TlSbF4 (space group C2), on the lattice of TlAsF4
functional: DFT (r2SCAN)
lowest ω<sub>opt</sub>(Γ) (< 0 if imaginary): 51.22 cm-1
direction-averaged optical dielectric constant: 2.916
directionally averaged long-wavelength refractive index: 1.708

cubic Laves phase TiCr<sub>2</sub>
functional: DFT-PBEsol
lowest ω<sub>opt</sub>(Γ) (< 0 if imaginary): 235.3 cm-1

HgCd<sub>3</sub>STe<sub>3</sub> (space group R3m, no. 160)
functional: DFT (r2SCAN)
lowest ω<sub>opt</sub>(Γ) (< 0 if imaginary): 19.13 cm-1

Ga<sub>2</sub>AlPAs<sub>2</sub> (space group Imm2, no. 44)
functional: DFT-PBEsol
lowest ω<sub>opt</sub>(Γ) (< 0 if imaginary): 72.76 cm-1
average lattice thermal conductivity at room temperature: 27.62 W/mK
isotopically pure lattice thermal conductivity κ<sub>pure</sub> at room temperature, averaged over x, y and z: 28.11 W/mK

LiSrP (space group P4/nmm, no. 129)
functional: SOGGA
lowest ω<sub>opt</sub>(Γ) (< 0 if imaginary): 103.0 cm-1

Hf<sub>4</sub>NiGa (space group I422, no. 97)
functional: DFT-PBEsol
lowest ω<sub>opt</sub>(Γ) (< 0 if imaginary): 30.46 cm-1

LaMg<sub>2</sub>Cu<sub>2</sub> (space group I4/mmm, no. 139)
functional: optB88-vdW
lowest ω<sub>opt</sub>(Γ) (< 0 if imaginary): 112.3 cm-1

tetragonal WO3 (space group P4/ncc), +1.5% uniaxial strain along [110]
functional: PET-OMAD-S (machine-learned potential)
lowest ω<sub>opt</sub>(Γ) (< 0 if imaginary): -150.7 cm-1

InGaPSb (space group Pmm2), +3% uniaxial strain along [100], other dimensions held
functional: hybrid DFT (HSE06)
lowest ω<sub>opt</sub>(Γ) (< 0 if imaginary): 39.25 cm-1

MgCdHgS<sub>3</sub> (space group Imm2, no. 44)
functional: DFT (r2SCAN)
lowest ω<sub>opt</sub>(Γ) (< 0 if imaginary): 32.32 cm-1
average lattice thermal conductivity at room temperature: 2.295 W/mK
isotopically pure lattice thermal conductivity κ<sub>pure</sub> at room temperature, averaged over x, y and z: 2.344 W/mK

In3AlAsSb3 (space group Amm2)
functional: PET-MAD-S 1.6 (machine-learned potential)
lowest ω<sub>opt</sub>(Γ) (< 0 if imaginary): 32.62 cm-1

Hf<sub>2</sub>ZrS<sub>3</sub>Se<sub>3</sub> (space group P3m1, no. 156), under an applied pressure of 1 GPa
functional: rVV10
lowest ω<sub>opt</sub>(Γ) (< 0 if imaginary): 21.86 cm-1

Ta3ZrC4 (space group P-6m2)
functional: PET-MAD-S 1.6 (machine-learned potential)
lowest ω<sub>opt</sub>(Γ) (< 0 if imaginary): 87.18 cm-1

NaCaInF<sub>6</sub> (space group P3, no. 143)
functional: DFT-PBEsol
lowest ω<sub>opt</sub>(Γ) (< 0 if imaginary): 67.52 cm-1
direction-averaged optical dielectric constant: 2.551
directionally averaged long-wavelength refractive index: 1.597
n<sub>e</sub> − n<sub>o</sub>: 0.037

Be2Cd2STe3 (space group Pmm2)
functional: PET-MAD-S 1.6 (machine-learned potential)
lowest ω<sub>opt</sub>(Γ) (< 0 if imaginary): 30.10 cm-1
average lattice thermal conductivity at room temperature: 3.913 W/mK
isotopically pure lattice thermal conductivity κ<sub>pure</sub> at room temperature, averaged over x, y and z: 4.011 W/mK

K<sub>2</sub>YTlI<sub>6</sub> (space group R3, no. 146)
functional: PET-OMAD-S (machine-learned potential)
lowest ω<sub>opt</sub>(Γ) (< 0 if imaginary): 26.11 cm-1